[DFT-HSE06] NiSn₄ (I4/mmm), -2.4% biaxial strain in the (001) plane (remark: without LO-TO splitting): maximum zone-center phonon frequency (no LO-TO splitting) = 185 cm-1
[DFT-r2SCAN] K₂TlInCl₈ (I-4), at 3 GPa (remark: without LO-TO splitting): maximum zone-center phonon frequency (no LO-TO splitting) = 331 cm-1
[MACE-MPA-0 (machine-learned potential)] ordered Sn₀.₅Ge₁.₅C₃ (I-4m2) (remark: without LO-TO splitting): maximum zone-center phonon frequency (no LO-TO splitting) = 791 cm-1
[DFT (LDA)] 1T-VSe2 (P-3m1), +1.6% biaxial strain in the (0001) plane (remark: without LO-TO splitting): maximum zone-center phonon frequency (no LO-TO splitting) = 345 cm-1
[DFT-r2SCAN] KAgF₂ (P6₃/mmc) (remark: without LO-TO splitting): maximum zone-center phonon frequency (no LO-TO splitting) = 350 cm-1
[DFT-HSE06] NbTiZnIn (P4mm) (remark: without LO-TO splitting): maximum zone-center phonon frequency (no LO-TO splitting) = 243 cm-1
[DFT-r2SCAN] LaAuO₂ (R-3m), +1.5% biaxial strain in the (0001) plane (remark: without LO-TO splitting): maximum zone-center phonon frequency (no LO-TO splitting) = 635 cm-1
[DFT-HSE06] MnCo₂Sn (Fm-3m), -1.5% uniaxial strain along [110] (remark: doubtful; without LO-TO splitting): maximum zone-center phonon frequency (no LO-TO splitting) = 236 cm-1